DFT results

[PET-OMAD-S (machine-learned potential)] Rb2NaP (space group P63/mmc): elastic modulus C44 = 9.96 GPa, Poisson's ratio (Voigt–Reuss–Hill average) = 0.257, vL (polycrystal) = 3.096 km/s, transverse acoustic velocity vT in polycrystalline form = 1.771 km/s, θD from elastic constants = 182.5 K
[PBEsol] AlIn3As2Sb2 (space group #156): elastic modulus C44 = 18.79 GPa, Poisson's ratio (Voigt–Reuss–Hill average) = 0.307, Vickers hardness (empirical model) = 3.354 GPa, vL (polycrystal) = 3.876 km/s, transverse acoustic velocity vT in polycrystalline form = 2.045 km/s, θD from elastic constants = 219.3 K
[PET-OMat-S (machine-learned potential)] Al6CoGe2 (space group #189): elastic modulus C44 = 22.55 GPa, Poisson's ratio (Voigt–Reuss–Hill average) = 0.392, vL (polycrystal) = 4.907 km/s, transverse acoustic velocity vT in polycrystalline form = 2.069 km/s, θD from elastic constants = 275.6 K
[GFN1-xTB (tight binding)] In4Ga3N7 (space group I-4m2): elastic modulus C44 = 45.71 GPa, Poisson's ratio (Voigt–Reuss–Hill average) = 0.310, Vickers hardness (empirical model) = 5.653 GPa
[PET-MAD-S 1.6 (machine-learned potential)] RuCaB (space group #129): elastic modulus C44 = 22.99 GPa, Poisson's ratio (Voigt–Reuss–Hill average) = 0.182
[MACE-MPA-0 (machine-learned potential)] AlAgCo (space group #107): elastic modulus C44 = 67.44 GPa, Poisson's ratio (Voigt–Reuss–Hill average) = 0.312, vL (polycrystal) = 4.949 km/s, transverse acoustic velocity vT in polycrystalline form = 2.588 km/s, θD from elastic constants = 357.3 K
[MEAM (force field)] Fe8Mn (space group #139): elastic modulus C44 = 113.7 GPa, Poisson's ratio (Voigt–Reuss–Hill average) = 0.287, vL (polycrystal) = 5.954 km/s, transverse acoustic velocity vT in polycrystalline form = 3.253 km/s, θD from elastic constants = 474.5 K
[MACE-MPA-0 (machine-learned potential)] Zn2CdMg2S5 (space group #119): elastic modulus C44 = 30.18 GPa, Poisson's ratio (Voigt–Reuss–Hill average) = 0.336, vL (polycrystal) = 5.200 km/s, transverse acoustic velocity vT in polycrystalline form = 2.585 km/s, θD from elastic constants = 305.9 K
[PET-OMat-S (machine-learned potential)] Ti2RhPtGa2 (space group P-6m2): elastic modulus C44 = 20.12 GPa, Poisson's ratio (Voigt–Reuss–Hill average) = 0.374
[SevenNet-l3i5 (machine-learned potential)] TaNO (space group #109): elastic modulus C44 = 30.37 GPa, Poisson's ratio (Voigt–Reuss–Hill average) = 0.381, vL (polycrystal) = 5.719 km/s, transverse acoustic velocity vT in polycrystalline form = 2.507 km/s, θD from elastic constants = 355.4 K
[PBEsol] Cs2AlHF4 (space group P4/mmm): elastic modulus C44 = 17.02 GPa, maximum phonon frequency at Γ (simulation cell) = 1277 cm⁻¹, excess enthalpy over a mechanical mixture of P4/mmm Cs2AlF5 and P4/mmm Cs2AlH5 = 20.18 meV atom⁻¹, Poisson's ratio (Voigt–Reuss–Hill average) = 0.251, vL (polycrystal) = 3.457 km/s, transverse acoustic velocity vT in polycrystalline form = 1.993 km/s
[r²SCAN] Au4SiO4 (space group #86): elastic modulus C44 = 19.56 GPa, Poisson's ratio (Voigt–Reuss–Hill average) = 0.419, vL (polycrystal) = 3.184 km/s, transverse acoustic velocity vT in polycrystalline form = 1.187 km/s, θD from elastic constants = 163.2 K